ZrTiGe2O8 [Immm, orthorhombic] was studied in r2SCAN, where its mean high-frequency relative permittivity equals 4.925 and its directionally averaged long-wavelength refractive index equals 2.219.
LiLuC2O6 [R-3] was studied in r²SCAN+D3(BJ)-ATM, where its mean high-frequency relative permittivity equals 2.899, its directionally averaged long-wavelength refractive index equals 1.703 and its optical anisotropy Δn (ne − no) equals -0.215.
Within PBEsol+U, GaNbO4 [Cmcm, orthorhombic] is found to have a mean high-frequency relative permittivity of 4.153 and a directionally averaged long-wavelength refractive index of 2.038.
Ag2InGaO4 [P-3m1, trigonal] was studied in PBEsol (remark: doubtful), where its mean high-frequency relative permittivity equals 5.987 and its directionally averaged long-wavelength refractive index equals 2.447.
K2Na2SiO4 [C2/m, monoclinic] was studied in r2SCAN (remark: doubtful), where its mean high-frequency relative permittivity equals 3.499 and its directionally averaged long-wavelength refractive index equals 1.871.
Within PBEsol, CdBe5S4Te2 [P3m1, trigonal] (remark: doubtful) is found to have a mean high-frequency relative permittivity of 6.393 and a directionally averaged long-wavelength refractive index of 2.528.
Within PBEsol, CsGaSe2 [C2/c, monoclinic] is found to have a mean high-frequency relative permittivity of 4.583 and a directionally averaged long-wavelength refractive index of 2.141.
Within r2SCAN, CsNaPdH2 [I4mm] (-0.75% biaxial strain in the (001) plane) (remark: doubtful) is found to have a mean high-frequency relative permittivity of 6.688 and a directionally averaged long-wavelength refractive index of 2.586.
Within r²SCAN+D3(BJ)-ATM, Ba4Si2Se3S5 [P1, triclinic] is found to have a mean high-frequency relative permittivity of 4.803 and a directionally averaged long-wavelength refractive index of 2.192.
Within r2SCAN, Ti2Pd2GeSi [R3m, rhombohedral] (under biaxial strain of +2.4% in the (0001) plane, other dimensions fixed) (remark: doubtful) is found to have a mean high-frequency relative permittivity of 20.41 and a directionally averaged long-wavelength refractive index of 4.518.
Within PBEsol, Na4H4TeSSe2 [Cm] is found to have a mean high-frequency relative permittivity of 4.125 and a directionally averaged long-wavelength refractive index of 2.031.
Within r2SCAN, Zn3Zr2TiN6 [P31m, trigonal] is found to have a mean high-frequency relative permittivity of 8.605, a directionally averaged long-wavelength refractive index of 2.933 and an optical anisotropy Δn (ne − no) of -0.353.
Within r²SCAN+D3(BJ)-ATM, Na3PS4 [Pmn21] is found to have a mean high-frequency relative permittivity of 3.152 and a directionally averaged long-wavelength refractive index of 1.775.
MgZn4SeTe4 [Imm2, orthorhombic] (under uniaxial strain of +2.4% in the [001] direction) was studied in PBEsol (remark: doubtful), where its mean high-frequency relative permittivity equals 8.073 and its directionally averaged long-wavelength refractive index equals 2.841.
Within PBEsol, Ra2SrHf2O7 [I4/mmm, tetragonal] is found to have a mean high-frequency relative permittivity of 4.510, a directionally averaged long-wavelength refractive index of 2.124 and an optical anisotropy Δn (ne − no) of -0.005.
Within SOGGA11, Cs3F2Br [P-3m1, trigonal] (ε_biax = -4.5% in the (10-10) plane) is found to have a mean high-frequency relative permittivity of 2.373 and a directionally averaged long-wavelength refractive index of 1.540.